Computed values

At the DFT-r2SCAN level, a 2D form of Bi$_{3}$Sb$_{2}$AsSe$_{3}$Te$_{6}$ shows a mixing enthalpy ΔH$_{mix}$ with respect to BiSbSeTe$_{2}$ and BiAsSeTe$_{2}$ in the same 2D structure of 9.848 meV/atom.